Calculated properties

hydroxylated (101) face of α-cristobalite SiO2 with 4.9 OH nm⁻² present as single silanols, band of the Si-O stretch of OH bonded to Hf and Si (one mode per cell) at the reacting site after the step O-HfI3* + H2S → O-HfI2(SH)* + HI (earlier: HfI4 binds at O-H and loses I as HI), supercell cross-section 1.6 nm²
functional: rev-vdW-DF2
remark: the product may have lower forms
mean length of the stretching bonds: 1.693 Å

ruthenium in P6_3/mmc, No. 194, (0001) cleavage with Al replacing Ru atoms at the fracture plane, Γ_Al = 15.79 nm⁻² (1 per primitive 2D cell), cell charge q = 0, cleaved between atomic planes spaced by 2.13 Å
functional: r²SCAN
rigid separation energy (at a rigid opening of 0.25 Å): 0.424 J/m²
rigid separation energy (at a rigid opening of 0.45 Å): 1.109 J/m²
rigid separation energy (at a rigid opening of 0.56 Å): 1.528 J/m²
rigid separation energy (at a rigid opening of 0.65 Å): 1.871 J/m²
rigid separation energy (at a rigid opening of 0.9 Å): 2.758 J/m²
rigid separation energy (at a rigid opening of 1.4 Å): 4.021 J/m²

thermal ALD of HfSi on Si-terminated HfSi(210) (axes b < c < a) from Hf(CH3)2Cp2, then SiH4, doses: 10 Pa for 2 s then 100 Pa for 10 s, with 5 s purges
functional: a mean-field microkinetic model on optB88-vdW//rev-vdW-DF2 (worse than guessing on published processes)
remark: this model missed its lab check; the model has no sink for the precursor's carbon, so any that stays limits growth; no growth of HfSi, with solid SiC favoured; that may be false, as this functional puts deposition too far uphill
net Hf growth per cycle (100 °C): 0.00 atoms/nm²
net Si growth per cycle (100 °C): 0.00 atoms/nm²
net Hf growth per cycle (200 °C): 0.00 atoms/nm²
net Si growth per cycle (200 °C): 0.00 atoms/nm²
net Hf growth per cycle (300 °C): 0.00 atoms/nm²
net Si growth per cycle (300 °C): 0.00 atoms/nm²

bare (10-10)-oriented AlN surface, ordered monolayer of the thiol C2H6S (R-SH → RS* + H*, R = ethyl, H* on a surface anion), 4.32 molecules per square nanometre, with 2 in the computational cell
functional: optB88-vdW on rev-vdW-DF2 geometries
remark: this kind of calculation missed its lab check; such changes were mostly too negative
change in work function on coating (the step in the vacuum level, with no band bending): -0.50 eV

the gas-phase insertion Nb(CH3)3Cl2 + SiF2 → Nb(SiClF2)(CH3)3Cl
functional: PW6B95-D3(BJ)//ωB97X-D3(BJ)
remark: the same calculation in ωB97M-V missed its lab check on transition metals' reaction enthalpies
reaction enthalpy at 298 K: -95.3 kJ/mol

cubic yttrium oxide in Ia-3, No. 206, fluorine–silicon complex (FO–SiY), charge 0, on the Y site with 6 O at 2.25 to 2.33 Å, atom: Si with 3 O at 1.70 to 1.71 Å and 3 Y at 2.90 to 3.01 Å, part of the defect
functional: PBEsol ΔSCF on r2SCAN geometries
remark: such values missed their lab check; the frozen core may make Si's shifts 10 to 20% too large
core-level Si 2p binding-energy shift (relative to Si on Y's site at charge +1): -1.48 eV

Ir(111)-(2×2) with 0.25 ML of O in fcc sites, N atom (bonded to 2 C and Si) of intact adsorbed SiH3(NEt2), adsorbed at an areal density of 0.98/nm²
functional: r2SCAN on r2SCAN+rVV10 geometries
remark: at best metastable, as a reacted form is lower
Bader charge of N (ground state): -1.54 e
Bader charge of N (with the core hole, counting its charge): -1.36 e
adsorbate's gain of Bader electrons with the core hole (which overstates the charge transfer): 0.48

amorphous In2O3 network, reaction In-O + NH3 → In-NH2 + H-O of one molecule with one In-O bond, transition state, at a typical 2.16 Å In–O bond, attacked In bonded to 6 O, leaving O to 4 In at 100°, 110° and 127° to the bond
functional: r2SCAN+rVV10
remark: a learned potential made the glass; other bonds change too
imaginary wavenumber with the rest of the glass held still: 346 cm-1
distance from the attacked In to the leaving O: 3.27 Å
distance from the attacked In to the molecule's N: 2.21 Å
distance from the molecule's N to the transferred H: 1.19 Å
distance from the leaving O to the transferred H: 1.31 Å

disilicon dinitride oxide in Cmc2_1, No. 36, phosphorus–phosphorus complex (PSi–PSi), charge -1, spin 1/2, about C1 symmetry, nucleus: O with 1 P at 1.62 Å and 1 Si at 1.64 Å, 1.62 Å from the atom with the most spin
functional: PBEsol on HSE06 geometries
remark: this charge is never the stable one
isotropic ¹⁷O hyperfine coupling a: -9.03 MHz
axial ¹⁷O hyperfine coupling b (A∥ = a + 2b): -13.7 MHz
quadrupole coupling eQVzz/h of ¹⁷O: -5.15 MHz
net spin on the atom (in its Voronoi cell): 0.091 electrons

F⁻-induced Mo–O bond scission in the MoO3 model cluster MoO2(OH)-OMoO2OH in water, 6 additional explicit water molecules, 1 M etchant, pathway in which the metal first binds the incoming group
functional: PBE0-D3(BJ)/SMD//B3LYP-D4
remark: this method missed its lab check; no saddle was found, so a constrained structure stands in for it; includes the metal's uptake of water; the metal may hold too few waters; forms with a further bridge, which can be much lower, were left out
Gibbs energy of the second transition state relative to the separated reactants (Mo-O breaks, 25 °C): -39.2 kJ/mol

amorphous InGaZnO_x (In/Ga/Zn molar ratio 2/1/3), Zn atom (neighbours O at 1.92, 1.98 and 2.01 Å; H at 1.75 Å; nearest metal Zn at 2.68 Å; 1.75 Å from the defect) at an O vacancy holding one H (charge -1; as H on metal; the missing O was bonded to 1 In and 3 Zn; nearest metals Zn at 2.0 Å, Zn at 2.2 Å, In at 2.2 Å, Zn at 2.4 Å and Zn at 3.2 Å)
functional: HSE06 ΔSCF on r2SCAN geometries
remark: not checked against measurements; a learned potential made the glass; it may ionize in a larger cell; metals trap two of the electrons, and in HSE06 such forms are almost never as stable as charge +1; without the cell's charged background, about 0.2 eV higher per unit of positive charge
core-level Zn 2p binding-energy shift (relative to its element's mean in the defect-free film): 0.00 eV

bulk GaN (P63mc) in which zirconium occupies 2.78% of the gallium positions (impurity density 1.2×10²¹ cm⁻³), neutral dopants in a periodic supercell, undoped r2SCAN lattice parameters, without SOC
functional: LAK on r2SCAN geometries
remark: the same calculation in HSE06 missed its lab check
calculated change in the band gap on doping (between the host-like band edges): 0.061 eV

bare Ag(111), N atom (in H3N2; bonded to 2 H and N, and to Ag of the surface) of the adsorbed product of the step N2H4 → NHNH2* + H* (N2H4 dissociates at a bond to H), coverage 0.87 per nm²
functional: RPBE ΔSCF on r2SCAN+rVV10 geometries
remark: the product may have lower forms
core-level N 1s binding energy (from the Fermi level, calibrated to one measured line): 399.88 eV

gallium nitride, manganese–vacancy complex (MnGa–VGa), charge -2, spin 3/2, about Cs symmetry, nucleus: Ga with 4 N at 1.94 to 1.95 Å, 3.2 Å from the atom with the most spin, mean of 2 alike, the higher in isotropic coupling's size of 2 such
functional: HSE06
remark: may be spin-contaminated; the isotropic part lacks core polarization
principal ⁶⁹Ga hyperfine value (smallest in size): 14.2 MHz
principal ⁶⁹Ga hyperfine value (middle in size): 15.5 MHz
principal ⁶⁹Ga hyperfine value (largest in size): 18.8 MHz

aqueous species Ce(C6H8N3O2)(H2O)7²⁺, tricapped trigonal prismatic, doublet, ligand bound by 1 amine N and 1 carboxyl O, protonated at ring N; ligand, in any protonation state: L-histidinate
functional: B3LYP-D4/C-PCM with 12 explicit outer waters
mean bond length from Ce to the ligand's carboxyl O: 2.495 Å
mean bond length from Ce to the ligand's amine N: 2.678 Å
mean bond length from Ce to water: 2.630 Å
number of hydrogen bonds donated to the outer waters: 11
number of hydrogen bonds accepted from the outer waters: 5

amorphous InZnO_x (In/Zn = 1/5), O atom (bonded to 1 In and 3 Zn; 2.52 Å from the defect) at interstitial H (charge -1; as a hydroxyl; nearest metals Zn at 2.4 Å, Zn at 2.4 Å, In at 2.6 Å, Zn at 2.7 Å and In at 2.9 Å)
functional: HSE06 on r2SCAN geometries
remark: such values missed their lab check; a learned potential made the glass; it may ionize in a larger cell; metals trap two of the electrons, and in HSE06 such forms are almost never as stable as charge +1
quadrupole coupling C_Q of ¹⁷O: 4.13 MHz